Calculated properties

HSE06 predicts that the C diffusion hop along (NH)_O–Si⁴⁺–O in Si(110)/SiO2 interface model A at a strain of -3.5% (around site 17, ∠Si–O–Si = 135° and 117°) has a formation energy with respect to the atom in crystalline silicon of 3.27 eV and a final-state energy relative to the initial state of the hop of 1.83 eV.
CCSD(T) (PySCF, basis: cc-pV(T+d)Z) predicts that the insertion of SiH2 into the H3Si–SiH3 bond has a singlet–triplet gap of the inserting species of 85.62 kJ/mol.
r2SCAN (VASP, unrelaxed, k points: 4, spin orbit: False) gives In for Si in plane 3 (site 1, with 4 Si as neighbours) at a contact of amorphous Ti0.50Si0.50 on Si, sample 11 a bulk-to-site segregation energy of -0.58 eV and a change in electron Schottky barrier height of 0.219 eV.
r2SCAN (our DFT code, grain ang: 14, mesh ang: 48, relaxed ang: 10) gives a Σ11(113) grain boundary in Co with N in hole 1, in a 2-fold cell a segregation energy normalized by the number of defects of -0.65 eV and an EGB of 0.0700 J/m^2.